First-principles data

When LiBiO3 (lithium bismuthate) (space group No. 148) (on the lattice of LiNbO3) is calculated with revPBE, the harmonic mean of the directional hole effective masses is 2.348 m₀. We ran PBE+D4 on InGa3Se2S2 (space group P3m1) (at 2 GPa) and found that its harmonic mean of the directional hole effective masses is 0.263 m₀. When CdS (cadmium(II) sulfide) (space group No. 186) (+0.5% biaxial strain in the (10-10) plane) is calculated with DFT (PBE), the harmonic mean of the directional hole effective masses is 0.319 m₀, the E_strain is 0.197 meV per atom and the average in-plane stress (tensile positive) is 0.390 GPa. Measurements on unstrained CdS (wurtzite, zincblende) find a hole mass of 0.8 m_e (300 K). We ran r2SCAN+rVV10 on ordered GeSe0.75Te0.25 (space group No. 6) and found that its harmonic mean of the directional hole effective masses is 0.357 m₀. We ran DFT (PBEsol) on Pb2LaNbO6 (space group No. 25) (-3% uniaxial strain along [001]) (remark: doubtful) and found that its harmonic mean of the directional hole effective masses is 0.897 m₀. We ran DFT (PBEsol) on Ge3C5 (space group No. 215) and found that its harmonic mean of the directional hole effective masses is 0.532 m₀, its polycrystalline shear modulus in the Voigt-Reuss-Hill approximation is 183.1 GPa, its polycrystalline Young's modulus (Hill) is 430.7 GPa, its elastic stiffness c11 is 406.1 GPa and its elastic stiffness c12 is 129.3 GPa. When ordered Mg0.2Zn0.8O (space group No. 12) is calculated with r2SCAN+D4 (remark: doubtful), the harmonic mean of the directional hole effective masses is 0.891 m₀. We ran LAK on K2Na2H4SeS3 (space group No. 8) and found that its harmonic mean of the directional hole effective masses is 0.988 m₀. We ran r2SCAN+D3(BJ) on Hg3S2Te (space group No. 5) (P1 order with 13% unlike pairs) and found that its harmonic mean of the directional hole effective masses is 0.850 m₀. When β-NaFeO2-type magnesium silicon nitride (+2.4% shear strain between [001] and [010]) is calculated with DFT (PBEsol), the harmonic mean of the directional hole effective masses is 1.374 m₀, the E_strain is 2.335 meV per atom and the shearing stress (τ) is 2.924 GPa. When Li2CdSiO4 (space group No. 20) (+1.5% uniaxial strain along [001], other dimensions held) is calculated with DFT (PBE) (remark: doubtful), the harmonic mean of the directional hole effective masses is 3.175 m₀. When Mg3B2O6 (space group No. 58) (-1.5% biaxial strain in the (010) plane) is calculated with DFT (PBEsol), the harmonic mean of the directional hole effective masses is 3.422 m₀, the E_strain is 4.647 meV per atom and the average in-plane stress (tensile positive) is -5.066 GPa. We ran DFT (PBEsol) on CdZn3S4 (space group P3m1) (+2.4% uniaxial strain along [1-100]) and found that its harmonic mean of the directional hole effective masses is 0.461 m₀, its E_strain is 2.863 meV per atom and its longitudinal stress in uniaxial tension (+) or compression (−) is 1.890 GPa. We ran DFT (PBE) on ordered Ge2.5Si0.5N4 (space group No. 216) and found that its harmonic mean of the directional hole effective masses is 0.712 m₀. When Ba2ZrTiO6 (space group P4/mmm) (+2% biaxial strain in the (110) plane, other dimensions held) is calculated with DFT (PBEsol) (remark: doubtful), the harmonic mean of the directional hole effective masses is 1.328 m₀. When La2ScAlO6 (space group No. 12) (+3% biaxial strain in the (100) plane) is calculated with DFT (PBEsol), the harmonic mean of the directional hole effective masses is 1.671 m₀, the E_strain is 23.17 meV per atom and the average in-plane stress (tensile positive) is 9.887 GPa. When PbGeO2 (space group No. 129) is calculated with rev-vdW-DF2, the harmonic mean of the directional hole effective masses is 1.242 m₀. We ran PBE+D4 on a sheet of Al4TeSe2S and found that its harmonic mean of the directional hole effective masses is 0.239 m₀. We ran SCAN on rhombohedral BiFeO3 (space group R3c) (remark: doubtful) and found that its harmonic mean of the directional hole effective masses is 1.552 m₀. When ordered Hf0.25Zr0.75O2 (space group No. 38) (-3% biaxial strain in the (001) plane) is calculated with DFT (r2SCAN) (remark: doubtful), the harmonic mean of the directional hole effective masses is 1.181 m₀. We ran PBE+SOC on ordered ZrS1.5Se0.5 (space group No. 156) (remark: doubtful: the gap is so narrow that the bands may be inverted) and found that its harmonic mean of the directional hole effective masses is 0.277 m₀. We ran rev-vdW-DF2 on AgNO2 (silver(I) nitrite) (space group No. 44) (+2.4% uniaxial strain along [100], other dimensions held) and found that its harmonic mean of the directional hole effective masses is 1.712 m₀, its E_strain is 0.086 meV per atom and its longitudinal stress in uniaxial tension (+) or compression (−) is 0.546 GPa. We ran DFT (PBEsol) on ordered In0.5Sc0.5N (space group No. 156) (remark: doubtful) and found that its harmonic mean of the directional hole effective masses is 0.573 m₀. We ran DFT (PBEsol) on a 2D form of Pt3SSe5 (remark: doubtful) and found that its harmonic mean of the directional hole effective masses is 3.506 m₀. We ran GLLB-SC on Cd2SSe (space group Cm) (+4.5% shear strain between [100] and [010]) and found that its harmonic mean of the directional hole effective masses is 0.373 m₀. When ordered Sc0.8In0.2N (space group No. 166) is calculated with DFT (PBEsol), the harmonic mean of the directional hole effective masses is 0.389 m₀, the polycrystalline shear modulus in the Voigt-Reuss-Hill approximation is 139.5 GPa, the polycrystalline Young's modulus (Hill) is 341.7 GPa, the elastic stiffness c11 is 416.6 GPa and the elastic stiffness c12 is 109.3 GPa. When In2GaAlN4 (space group Pm) (-1% uniaxial strain along [010]) is calculated with DFT (r2SCAN), the harmonic mean of the directional hole effective masses is 0.384 m₀, the E_strain is 0.918 meV per atom and the longitudinal stress in uniaxial tension (+) or compression (−) is -2.196 GPa. We ran rVV10 on ordered W0.5Mo0.5O3 (space group No. 11) (+1% biaxial strain in the (001) plane) and found that its harmonic mean of the directional hole effective masses is 1.791 m₀, its E_strain is 2.107 meV per atom and its average in-plane stress (tensile positive) is 2.566 GPa. When ZrTi2SnO8 (space group No. 44) is calculated with WC, the harmonic mean of the directional hole effective masses is 1.922 m₀. When Ba2CaTi3O9 (space group No. 38) (-0.75% biaxial strain in the (001) plane) is calculated with DFT (PBE) (remark: doubtful), the harmonic mean of the directional hole effective masses is 1.339 m₀. When Al3SbAs2 (space group No. 156) is calculated with DFT (PBE), the harmonic mean of the directional hole effective masses is 0.216 m₀. We ran DFT (r2SCAN) on cubic potassium tantalum oxide (-4.5% uniaxial strain along [111]) (remark: doubtful) and found that its harmonic mean of the directional hole effective masses is 1.473 m₀.